compound	space group	system	theory	remark	result	measured
monoclinic Sr₂ScV₂O₉	Pm, no. 6	-	r2SCAN+U	-	computed lowest direct bandgap 2.74 eV	-
monoclinic CsGaS₃	P2₁/c, no. 14	-	r2SCAN	-	magnetization M 0.0 μB/atom	-
monoclinic Cu₂SiS₃	-	-	r2SCAN	-	r2SCAN electronic dielectric constant 7.89	-
tetragonal MoZn₄In₇Sn₄Sb₁₆	P-4, no. 81	-	r2SCAN+rVV10	-	formation enthalpy 0.0 eV atom⁻¹	-
rhombohedral Pt₄GeAs₇	R3, no. 146	-	r2SCAN	-	D_calc 10.49 g/cm^3; formation energy ΔEcp relative to the most competing phases 26 meV/atom; atomisation energy per atom 4.41 eV atom⁻¹; DOS at the Fermi level 0.34 per eV per atom	-
AgInS2	R-3m	-	r2SCAN	-	shear modulus 20 GPa; elastic modulus (E) 56 GPa	-
NaSr4GdAg6(AsO4)6	P1	-	r2SCAN	-	B0 62 GPa	-
hexagonal InNb₃O₆	P-62m, no. 189	(0001) face	r2SCAN	-	E_vac − E_VBM 5.2 eV	-
cubic stannous tungstate	-	-	HSE06	-	computed bandgap energy 4.7 eV	band gap 2.6 eV (β, cubic)
tetragonal CuMg₂InTe₄	I-4, no. 82	-	r2SCAN+rVV10	-	B0 44 GPa	-
orthorhombic Al₃SbTe₃	Pmm2, no. 25	(100) face	band alignment in G0W0 (on r2SCAN's bands)	-	quasiparticle ionisation energy (IE) from G_0W_0 6.05 eV; E_vac − E_CBM (G0W0, most stable face) 4.16 eV	-
tetragonal Mg₁₅Hf₁₆ZrN₃₂	P-4m2, no. 115	-	r2SCAN	-	B0 213 GPa	-
Ca2TaSbO7	P-4m2	-	r2SCAN	-	shear modulus 107 GPa; elastic modulus (E) 263 GPa	-
monoclinic ErScNi	Pm, no. 6	(100) face, no spin	r2SCAN+rVV10	-	E_surf 1.5 J/m^2	-
triclinic Cs₈K₄La₄H₃F₂₁	P-1, no. 2	-	r2SCAN	-	atomic volume 23 A^3/atom	-
orthorhombic BeInI₃	Pmma, no. 51	-	r2SCAN+rVV10	-	magnetization M 0.0 μB/atom	-
orthorhombic Y₂Po₃	Fddd, no. 70	-	r2SCAN	-	magnetization M 0.0 μB/atom	-
Pd5RhTe4	P1	-	r2SCAN	-	formation enthalpy -0.3 eV atom⁻¹	-
K2NiF4-type barium orthostannate	-	substitutional potassium impurity at the barium site (KBa)	r2SCAN, against HSE06's band edges	-	energy separation between the deepest defect level and the nearest band edge 0.83 eV; acceptor ionization energy ΔEA from the valence band edge 0.83 eV	-
MgAl2O4 spinel	Fd-3m	ion: Cu, by: interstitial, directions: 1	HSE06 (on a learned potential's structures, which DFT didn't relax again where its forces were small, with any size correction from that potential's own relaxations, and in HSE06's lattice)	here with no correction for the supercell's size	HSE06-calculated migration energy Em of Cu_i along the easiest route 0.23 eV	-
Cr2Ta2O11	R-3m	-	HSE06	-	computed lowest direct bandgap 3.18 eV; computed band gap in the presence of spin-orbit coupling 3.11 eV	-
trigonal B₃Se₂S	P-3m1, no. 164	hydrogen interstitial (Hᵢ)	the study of a defect (r2SCAN+rVV10, against HSE06's band edges)	-	energy of formation of the defect with the Fermi energy at the gap centre, in the growth limit that favours it 2.41 eV	-
tetragonal Ga₄RhN₅	P-4m2, no. 115	-	r2SCAN	-	atomic volume 12 A^3/atom	-
monoclinic Sr₃GaN₃	P2₁/c, no. 14	(10-1) face	r2SCAN+rVV10	-	E_surf 1.0 J/m^2	-